Calculated properties

formula; symmetry; method; logarithmic mean energy of the phonons that couple [meV]; London penetration depth without defects [nm]; coherence length without defects [nm]; spread of the superconducting gap over the Fermi surface [%]; product of λ and the phonons' mean square energy [meV²]
rhombohedral Nb2B2C; R-3m; PBEsol; 30.6; 42; 49; 36; 1350
Nb2Ge; I4/mcm; PBEsol; 17.2; 75; 70; 75; 239